Computed values

According to LAK on r2SCAN geometries, the O atom (of those within 4 Å) whose 1s level changes most at an O vacancy (charge 0) in low-density amorphous InGaZnO$_{4}$ (5.24 g/cm³) (remark: such values missed their lab check; a learned potential made the glass; some sites aren't minima in HSE06; some sites include a lasting rearrangement of the glass) has an average magnitude of C_Q = e²qQ/h for ¹⁷O over the 5 sites with a bonding environment of 1 In and 2 Ga of 4.57 MHz and a size of the quadrupole coupling C_Q of ¹⁷O (mean over the 7 sites where it's bonded to 1 In, 1 Ga and 1 Zn) of 4.08 MHz.